We ran DFT (r2SCAN) on intermetallic Co2Ni2Cu (space group R3m, No. 160) (remark: the magnetic order is undecided) and found that its magnetic moment per atom is 1.01 μ_B/atom. We ran DFT (r2SCAN) on IPSr2 (space group R-3m, No. 166) and found that its magnetic moment per atom is 0.00 μ_B/atom.